DFT results

Crystal & Symmetry & Method & D(E) averaged from about 0.4 eV below to about 0.4 eV above E$_F$ [states/eV per atom] & G$_{VRH}$ [GPa] & VRH Young's modulus [GPa] & Mixing energy relative to TiV$_2$WSi$_2$ and TiV$_2$MoSi$_2$ in the Amm2 structure [meV per atom] & Poisson's ratio from the Hill-averaged bulk and shear moduli & v$_L$ (polycrystal) [km s⁻¹] \\
\hline
Ti$_2$V$_4$MoWSi$_4$ & Cm & r²SCAN & 0.666 & 51.68 & 142.1 & 0.059 & 0.375 & 6.118 \\